One Ne atom in amorphous Al2SiO5 (at one cell's bottleneck, in a ring of 3 Al, 3 Si and 6 O atoms, centred 1.65 Å from the nearest atom of the undisturbed glass, closest contact Ne to O 2.29 Å) was studied in r2SCAN+rVV10 (remark: a learned potential made the glass; bonds of the glass change), where its length of the jump through the saddle point equals 5.8 Å, its largest net atomic displacement in the glass network on barrier crossing equals 0.2 Å, its E$_m$ of that single hop from its higher-energy site (coarser settings) equals 0.73 eV and its energy barrier for that single jump from its lower-energy side at coarser settings equals 1.01 eV.

The reaction In(CH3)2* → InCH3* + CH3(g) (desorption of a radical) at a surface P atom on otherwise adsorbate-free GaP(110) surface (in-plane supercell area 1.25 nm²) was studied in r2SCAN+rVV10 (remark: not checked against measurements), where its desorption energy equals 2.11 eV.

A C atom (in C12H33HfN4; bonded to 3 H and N; 1.6 Å above the adsorbate-free surface's top heavy atom; one of 2 alike) of reacted Hf(NEtMe)4 (turned into C12H33HfN4 (with H from the slab, on O)) on silanol-terminated α-quartz SiO$_2$(0001) slab (geminal SiOH: 9.7 nm⁻²) (θ = 0.70 nm⁻²) was studied in r2SCAN ΔSCF on r2SCAN+rVV10 geometries (remark: not checked against measurements; other products may be lower), where its C 1s core-level shift (CLS) vs. C bonded to 3 H and N in gas-phase TEMAH, averaged over 4 such atoms equals -0.63 eV, its initial-state C 1s binding energy shift vs. C bonded to 3 H and N in gas-phase Hf(NEtMe)4, mean of 4 such atoms equals 0.15 eV and its screening contribution to the C 1s CLS relative to gas-phase TEMAHf (C bonded to 3 H and N, averaged over 4 such atoms) equals -0.78 eV.

Within r2SCAN ΔSCF on HSE06 geometries, an O atom (bonded to 2 Si at 1.67 to 1.71 Å and 1 Hf at 2.44 Å; 3.2 Å from the defect's centre; 1.5 Å into the amorphous SiO2 from the interface) at interstitial H (charge +1; 0.1 Å into the amorphous SiO2 from the interface) in a stack of amorphous HfO$_2$/amorphous SiO$_2$ heterostructure (remark: atoms' shifts narrowly missed their lab check; one small model of the interface; includes this model's interface dipole) is found to have an O 1s chemical shift from the average binding energy in the bulk-like region of the amorphous HfO$_2$ in the absence of the defect of 2.67 eV.

Within HSE06 ΔSCF on r2SCAN+rVV10 geometries, a surface Hf atom (bonded to 5 O, and to Cl of the adsorbate; 1.9 Å below the adsorbate-free surface's top heavy atom) beside reacted HfCl4 (split into Cl3Hf (on Hf and O) and Cl (on Hf)) on bare a-HfO$_2$ surface (θ = 0.84 nm⁻²) (remark: its lab check passed, but had no case like this; one small patch, and a learned potential made the glass; other products may be lower; less sure for a transition metal in a compound) is found to have a XPS chemical shift of Hf 4f7/2 from the substrate component of -0.17 eV.

Within hybrid DFT (HSE06), V_N defect in the interface region of Si$_3$N$_4$ on GaN(1$\bar{1}$00) (at a depth of 4.1 Å in amorphous Si$_3$N$_4$ from interface 2, 3-fold coordinated by Si) (remark: one site in one model; shallow levels aren't counted) is found to have a stable charge state across the GaN band gap of 1 e.

The band of the bend of CH bonded to two C, Ir and Pt (mixed with the rock of CH2 bonded to C and Ir; the 5th highest in wavenumber of 5 such; 3 modes per cell) at the reacting site after the step Pt(MeCp)Me3 → C9H15Pt* + H* (Pt(MeCp)Me3 dissociates at a C-H bond of the ring's methyl) on pristine Ir(111) slab (1.0 nm² per periodic cell) was studied in rev-vdW-DF2 (remark: not checked against measurements; the product may have lower forms), where its I$_{IR}$ per cell (E ⊥ surface) equals 19 km/mol.

1.56 at.% Mn-substituted Ge (Fd-3m, impurity density 6.8×10²⁰ cm⁻³) (periodic charge-neutral doping, pristine r2SCAN lattice constants, SOC not included, using the L-valley conduction band edge) was studied in DFT (r2SCAN) (remark: not checked against measurements; its carriers are neither clearly free nor bound), where its shift of the conduction band minimum on doping, referenced to the host atomic cores equals 0.087 eV, its remaining spectral weight at the bottom of the conduction band equals 87 %, its projection of the CBM state onto Mn equals 1.2 % and its conduction band edge spin splitting (minority minus majority) equals -0.019 eV.

A Ga atom (neighbours O at 1.86, 1.86 and 1.88 Å; H at 1.56 Å; nearest metal Ga at 3.04 Å; 1.56 Å from the defect) at an O vacancy with one H 2.8 Å away (charge -1; as H on metal; the missing O was bonded to 2 In and 2 Ga; the metals nearest to the vacant site are In at 1.8 Å, Ga at 1.9 Å, In at 2.2 Å, Ga at 2.5 Å and Ga at 3.6 Å) in amorphous In-Ga mixed oxide with a molar In-to-Ga ratio of 2:1 was studied in DFT (r2SCAN) (remark: such values missed their lab check; a learned potential made the glass; metals trap two of the electrons, and in HSE06 such forms are almost never as stable as charge +1; includes a lasting rearrangement of the glass), where its quadrupole interaction constant C_Q of the ⁷¹Ga nucleus equals -10.7 MHz and its asymmetry η$_Q$ of the quadrupole coupling tensor equals 0.79.

A C atom (bonded to 3 H and C; C-C 1.52 Å) of intact adsorbed SiH3(NiPr2) on bare (10$\bar{1}$0) face of AlN (θ = 1.08 nm⁻²) was studied in PBEsol ΔSCF on r2SCAN+rVV10 geometries (remark: its lab check passed, but had no case like this; at best metastable, as a reacted form is lower), where its C 1s core-level binding energy (CLBE, from the surface's pre-adsorption vacuum level, aligned to one measured peak) equals 290.05 eV.

Within r2SCAN+rVV10, the etch step (*N)2(*NH)SiF + HF(g) + HF(g) → (*N)2SiF2 + *NH2 + HF(g) (HF breaking the Si-N back bond (to *NH), with a second HF as the proton's relay) on amorphous Si3N4 with 4.3 NH2 and 4.3 NH per nm² (at the Si that starts bonded to F at 1.61, N at 1.70, N at 1.78 and N at 1.82 Å, whose 1.70 Å bond breaks, 1.16 nm² cell) (remark: not checked against measurements; one patch of a glass that a learned potential made; one site of one small amorphous model; other bonds change too; the surface is metastable, as it has a lower form) is found to have an E(separated products) − E(separated reactants) at the best site found of 1.04 eV.

the reaction SiHCl3* → SiHCl2* + Cl* on Co/Si-terminated CoSi(100) precovered with 2.6 acac per nm² (1.56 nm² cell, acac: acetylacetonate) was studied in harmonic transition-state theory on r2SCAN+rVV10//rev-vdW-DF2 (remark: the same calculation in rev-vdW-DF2 missed its lab check on clean surfaces' barriers; a lower path may have been missed; DFT didn't follow the whole path; the slab's lower magnetic state isn't used), where its log10(k$_f$/s⁻¹) at 200 °C equals -2.0, its log10(k$_f$/s⁻¹) at 300 °C equals 0.3, its log10(k$_f$/s⁻¹) at 400 °C equals 1.9, its log10 of the reverse reaction rate per site in s⁻¹ at unit coverages and 300 °C equals -5.8 and its log10 of the unblocked reaction probability per gas-surface encounter at 300 °C (no blocking by the layer) equals -11.3.

An O$_{i}$ center in cubic MgZn$_3$Se$_4$ (magnesium zinc selenide) [P$\bar{4}$3m, no. 215] (ordered alloy) was studied in hybrid DFT (HSE06) (remark: a lower state may be missing; the host's gap may be too narrow; this method missed its lab check), where its (+/0) thermodynamic transition level above the valence band edge equals 0.13 eV, its (+/0) thermodynamic transition level below the conduction band edge equals 2.51 eV, its (0/2-) thermodynamic transition level above the valence band edge equals 1.87 eV and its (0/2-) thermodynamic transition level below the conduction band edge equals 0.77 eV.

An O atom (bonded to 2 Ga and 1 Zn; 3.70 Å from the defect) at an O vacancy holding one H (charge -1; as H on metal; the missing O was bonded to 2 Ga and 1 Zn; nearest metals Ga at 1.7 Å, Ga at 2.0 Å, Zn at 2.2 Å, Ga at 3.6 Å and Ga at 3.6 Å) in amorphous Ga-Zn oxide (Ga:Zn = 1:1) was studied in DFT (r2SCAN) (remark: not checked against measurements; a learned potential made the glass; metals trap two of the electrons; without the cell's charged background, about 0.2 eV higher per unit of positive charge; with the core hole its sign may differ), where its initial-state oxygen 1s core-electron binding energy minus its mean value in the film without defects equals 0.22 eV and its O 1s binding energy shift in the initial-state approximation, relative to the same atom without the defect equals 0.00 eV.

Within DFT (r2SCAN), a free-standing 1.45 nm thick (010) film of PtSi [Pnma] (8 atomic layers, 300 K, current along [100]) (remark: not checked against measurements) is found to have a ballistic conductance per unit width of 8.07 G₀/nm, a Sharvin conductance per unit area of 0.433 ×10¹⁵ S/m², a Sharvin conductance per unit area relative to the bulk value of 0.948 and a conductivity ratio σ/σ$_{bulk}$ assuming equal, constant relaxation times of 0.597.

Within PW6B95-D3(BJ)//ωB97X-D3(BJ), the post-reaction complex of the gas-phase silylation Sc(N(CH$_3$)$_2$)3 + Si$_2$H$_6$ → Sc(N(CH$_3$)$_2$)2(SiH$_3$) + SiH$_3$N(CH$_3$)$_2$ (singlet state) (remark: not checked against measurements) is found to have an enthalpy minus the summed enthalpies of the isolated reactants, all at 298 K of -79.7 kJ mol⁻¹.